We ran HISS on AgLuTe2 (100) in P-421m (6.9 Å thick film) and found that its computed band-gap energy is 2.45 eV.